Hf5Al4 (space group P6_3/mcm)
functional: DFT (r2SCAN)
theoretical density: 9.662 g cm⁻³
avg. NN distance r_NN: 2.819 Å
unit-cell parameter a: 8.300 Å
unit-cell edge length c: 5.763 Å
avg. 1NN shell distance (Hf site): 3.056 Å

ScAgSe2 (space group P-3m1), +2.25% biaxial strain in the (10-10) plane
functional: DFT (PBEsol)
remark: doubtful: the gap is so narrow that the bands may be inverted
electron band mass: 0.38 m0

SbAsTe3 (space group P2_1/m)
functional: DFT (r2SCAN)
remark: doubtful
electron band mass: 0.11 m0

NbCo4B2 (space group Cmmm), spins ferromagnetic
functional: DFT (PBEsol)
mean density of states in a window of roughly ±0.2 eV centred on E_F: 1.024 states/eV per atom
spin polarisation in the vicinity of the Fermi level: -16.14 %
max. atomic spin moment m_s: 0.634 Bohr magnetons

In3GaSe3S (space group Cm), (100)-plane biaxial strain: +1%
functional: DFT (LDA)
electron band mass: 0.09 m0

Cd4SnSe2Te3 (space group Imm2)
functional: PET-OMAD-S (machine-learned potential)
atomic volume: 25.8 Å³ per atom

NaAlSe2 (space group I-42d), [110] axis strained uniaxially by -1.6%
functional: DFT (PBEsol)
harmonic average of the effective mass of holes over crystal directions: 0.547 m0
elastic strain energy: 0.011 meV per atom
axial stress under uniaxial loading (tensile positive): 0.002 GPa

Na3TaSe3Te (space group Cmc21)
functional: DFT (PBEsol)
formation energy: -0.84 eV atom⁻¹

Sn2GeSiN4 (space group I-42m)
functional: DFT (r2SCAN)
mean density of states in a window of roughly ±0.2 eV centred on E_F: 0.311 states/eV per atom

AuAlSTe (space group I212121)
functional: DFT (r2SCAN)
remark: doubtful
harmonic average of the effective mass of holes over crystal directions: 0.289 m0

NaSbSe2 (space group C2/c), same cell size and shape as NaSbS2
functional: DFT (PBEsol)
bulk modulus K: 39 GPa

TiSn3SSe7 (space group P3m1)
functional: rVV10
remark: without LO-TO splitting
highest phonon wavenumber at q = 0 (without LO–TO splitting): 294 cm-1